## alpha-quartz SiO2, nearest-neighbor N_O–F_i pair, lowest-energy configuration for each charge state
HSEsol results
remark: the supercell may bias an open shell's anisotropy; not checked against measurements
linear strain dependence of the formation energy under in-plane biaxial tension on (001), defect charge +1, Fermi level pinned at the valence band edge: -29 meV/%
strain derivative of the defect formation energy for uniaxial stress along [100] (tensile strain positive), charge state +1, E_F at the VBM, minimum over defect orientations: -19 meV/%
strain coefficient of the formation energy (tension positive) for uniaxial loading along [100] with free lateral relaxation, most positive over orientations, charge +1, Fermi level at E_V: -4 meV/%

## beta-Si3N4 (P6_3/m, hexagonal), nearest-neighbor B_Si–C_Si pair, lowest-energy configuration for each charge state
r2SCAN meta-GGA results
remark: the supercell may bias an open shell's anisotropy; not checked against measurements
slope of the defect formation energy versus biaxial strain in the (001) plane (tensile positive) for charge state 0: 116 meV/%
rate of change of the formation energy with uniaxial-stress tensile strain along [100], q = 0, lowest value over orientations: -28 meV/%
rate of change of the formation energy with uniaxial-stress tensile strain along [100], q = 0, highest value over orientations: 145 meV/%

## monoclinic HfO2 (P2_1/c, monoclinic), nearest-neighbor W_Hf–O_i pair, lowest-energy configuration for each charge state
DD-r²SCAN results
remark: the supercell may bias an open shell's anisotropy; not checked against measurements
linear strain dependence of the formation energy under in-plane biaxial tension on (001), defect charge -1, Fermi level pinned at the valence band edge: 147 meV/%
formation energy change per unit tensile strain under [100] uniaxial stress, q = -1, E_F at the valence band maximum: 58 meV/%

## bixbyite In2O3 (Ia-3, cubic), nearest-neighbor Mg_In–V_O pair, lowest-energy configuration for each charge state
HSE06 hybrid DFT results
remark: the supercell may bias an open shell's anisotropy; not checked against measurements
biaxial strain coefficient of the defect formation energy ((001) plane, tensile positive), lowest value over all orientations, charge state +2, Fermi energy at the valence-band edge: -17 meV/%
maximum dE_f/dε over defect orientations for biaxial tensile strain in the (001) plane, q = +2, E_F at the VBM: 63 meV/%
strain derivative of the defect formation energy for uniaxial stress along [110] (tensile strain positive), charge state +2, E_F at the VBM, minimum over defect orientations: -34 meV/%
strain coefficient of the formation energy (tension positive) for uniaxial loading along [110] with free lateral relaxation, most positive over orientations, charge +2, Fermi level at E_V: 50 meV/%

## β-Ga2O3 (C2/m, monoclinic), nearest-neighbor F_O–V_Ga pair, lowest-energy configuration for each charge state
HSE06 hybrid DFT results
remark: the supercell may bias an open shell's anisotropy; not checked against measurements
slope of the defect formation energy versus biaxial strain in the (001) plane (tensile positive) for charge state 0: 87 meV/%
∂E_form/∂ε for [100] uniaxial loading with free lateral relaxation, tensile strain positive, charge 0: -25 meV/%

## sapphire (Al2O3), Nb_Al, lowest-energy configuration for each charge state
r2SCAN meta-GGA results
remark: the supercell may bias an open shell's anisotropy; not checked against measurements
slope of the defect formation energy versus biaxial strain in the (001) plane (tensile positive) for charge state 0: -295 meV/%
∂E_form/∂ε for [100] uniaxial loading with free lateral relaxation, tensile strain positive, charge 0: -104 meV/%

## rocksalt MgO, V_Mg, lowest-energy configuration for each charge state
DD-r²SCAN results
remark: the supercell may bias an open shell's anisotropy; not checked against measurements
lower bound over defect orientations of the formation energy change per unit tensile biaxial strain in the (001) plane, defect charge 0: -85 meV/%
largest (most positive or least negative) strain derivative of the formation energy among defect orientations, (001) biaxial tension, q = 0: -22 meV/%
rate of change of the formation energy with uniaxial-stress tensile strain along [110], q = 0, lowest value over orientations: -40 meV/%
rate of change of the formation energy with uniaxial-stress tensile strain along [110], q = 0, highest value over orientations: -10 meV/%

## InGaZnO4 (P2/m, monoclinic), nearest-neighbor Al_Zn–N_O pair, ordered cations, ground-state configuration in each charge state
r2SCAN meta-GGA results
remark: the supercell may bias an open shell's anisotropy; not checked against measurements
linear strain dependence of the formation energy under in-plane biaxial tension on (001), defect charge +1, Fermi level pinned at the valence band edge: 99 meV/%
formation energy change per unit tensile strain under [100] uniaxial stress, q = +1, E_F at the valence band maximum: 27 meV/%

## monoclinic ZrO2 (P2_1/c, monoclinic), Li_Zr, lowest-energy configuration for each charge state
HSE06 hybrid DFT results
remark: a doubtful state; the supercell may bias an open shell's anisotropy; not checked against measurements
slope of the defect formation energy versus biaxial strain in the (001) plane (tensile positive) for charge state 0: -36 meV/%
∂E_form/∂ε for [100] uniaxial loading with free lateral relaxation, tensile strain positive, charge 0: -65 meV/%

## hexagonal La2O3, Y_La, lowest-energy configuration for each charge state
DD-r²SCAN results
remark: the supercell may bias an open shell's anisotropy; not checked against measurements
linear strain dependence of the formation energy under in-plane biaxial tension on (001), defect charge +1, Fermi level pinned at the valence band edge: 24 meV/%
strain derivative of the defect formation energy for uniaxial stress along [100] (tensile strain positive), charge state +1, E_F at the VBM, minimum over defect orientations: -9 meV/%
strain coefficient of the formation energy (tension positive) for uniaxial loading along [100] with free lateral relaxation, most positive over orientations, charge +1, Fermi level at E_V: 16 meV/%

## HfZrO4 (Pc, monoclinic), V_O, ordered phase of the alloy, minimum-energy defect configuration at each q
DD-r²SCAN results
remark: the supercell may bias an open shell's anisotropy; not checked against measurements
linear strain dependence of the formation energy under in-plane biaxial tension on (001), defect charge +1, Fermi level pinned at the valence band edge: 40 meV/%
formation energy change per unit tensile strain under [100] uniaxial stress, q = +1, E_F at the valence band maximum: -5 meV/%

## rutile SnO2 (P42/mnm), Ru on Sn's site, in its lowest form at each charge
r2SCAN meta-GGA results
remark: the supercell may bias an open shell's anisotropy; not checked against measurements
linear strain dependence of the formation energy under in-plane biaxial tension on (001), defect charge +1, Fermi level pinned at the valence band edge: 74 meV/%
formation energy change per unit tensile strain under [100] uniaxial stress, q = +1, E_F at the valence band maximum: 15 meV/%